Q: What does LAK on r²SCAN geometries give for an O atom (bonded to 4 Zn; 2.77 Å from the defect) at an O vacancy (charge 0; the missing O was bonded to 4 Zn; nearest metals Zn at 1.7 Å, Zn at 1.8 Å, Zn at 1.9 Å, Zn at 2.1 Å and Zn at 3.2 Å) in amorphous indium-zinc oxide (1:5 In:Zn) (remark: such values missed their lab check; a learned potential made the glass; it may ionize in a larger cell)?
A: The quadrupole coupling C_Q of ¹⁷O is -2.02 MHz.

Task: estimate the HISS result for $\mathrm{As_{Al}}$ in alpha-aluminum(III) oxide (R-3c) (N↑ − N↓ equivalent to 0 μB at q = 0 and 1 μB at q = -1) (remark: such values missed their lab check).
Answer: relaxation energy (charge 0, from the geometry of charge -1) 2.18 eV, Huang Rhys factor (charge 0, from the geometry of charge -1) 66, effective phonon energy (charge 0, along the 0/-1 configuration coordinate) 29 meV, relaxation energy (charge -1, from the geometry of charge 0) 2.86 eV, Huang Rhys factor (charge -1, from the geometry of charge 0) 98 and effective phonon energy (charge -1, along the 0/-1 configuration coordinate) 26 meV

Task: estimate the ωB97X-D3(BJ) result for the product complex of the gas-phase ligand exchange Pt(MeCp)(CH3)3 + TiCl4 → Pt(MeCp)(CH3)2Cl + Ti(CH3)Cl3 (singlet).
Answer: Ti-C distance (bond that the reaction forms) 2.05 Å and Ti-C Mayer bond order (bond that the reaction forms) 1.22

Q: What does PBEsol on HSE06 geometries give for $\mathrm{F_{O}}$-$\mathrm{Ca_{Zr}}$ in monoclinic zirconium(IV) oxide (P2$_{1}$/c) (charge 0, spin 1/2, on the O site with 3 Zr at a mean 2.09 Å, about C1 symmetry, nucleus: O with 1 O at 2.13 Å and 4 Zr at 2.22 to 2.35 Å, 2.13 Å from the atom with the most spin) (remark: this charge is never the stable one)?
A: The isotropic ¹⁷O hyperfine coupling a is -48.5 MHz, the axial ¹⁷O hyperfine coupling b (A∥ = a + 2b) is -55.2 MHz, the quadrupole coupling eQVzz/h of ¹⁷O is -5.40 MHz and the net spin on the atom (in its Voronoi cell) is 0.354 electrons.